[PBEsol+U] CrOCl, 2D form, -1% in-plane uniaxial strain perpendicular to the shortest lattice vector: ionization potential = 6.80 eV
[HSE06] ScGeBiTe4, 2D form, under an in-plane biaxial strain of +0.75% (remark: doubtful): ionization potential = 6.23 eV
[WC] CdSn5O6, 2D form, under an in-plane biaxial strain of +1.6% (remark: doubtful): ionization potential = 4.68 eV
[HSE06] Mo2S2SeTe, 2D form, under an in-plane biaxial strain of +1.6% (remark: doubtful): ionization potential = 6.13 eV
[PBEsol+U+D3(BJ)] NpTeO5, 2D form: ionization potential = 7.16 eV
[r2SCAN] CuCl2, sheet, +2.4% uniaxial strain in its plane, at right angles to a shortest lattice vector, other dimensions held: ionization potential = 7.11 eV
[MS2] WMo2S6, 2D form: ionization potential = 6.05 eV
[vdW-DF3-opt2] SnGeSb4Se8, 2D form (remark: doubtful): ionization potential = 5.72 eV
[LDA] Ge2S3Se, 2D form: ionization potential = 6.08 eV
[LDA] Ga4TeSeS2, 2D form, uniaxial strain of +1.5% parallel to the shortest primitive vector, no Poisson relaxation (remark: doubtful): ionization potential = 5.91 eV
[vdW-DF3-opt2] GaB3N2P2, sheet, +1% uniaxial strain in its plane, at right angles to a shortest lattice vector (remark: doubtful): ionization potential = 5.35 eV
[HSE06] GeBiSbS4, 2D form (remark: doubtful): ionization potential = 6.46 eV
[r2SCAN] InSe, 2D form: ionization potential = 6.22 eV
[HSE06@PBE] Ge3TeSeS4, 2D form (remark: doubtful): ionization potential = 6.08 eV
[LDA] CdPb5O6, 2D form, lattice parameters set to CdSn5O6 values (remark: doubtful): ionization potential = 4.55 eV
[LDA] B2NSb, 2D form, under an in-plane biaxial strain of +2.25%: ionization potential = 4.79 eV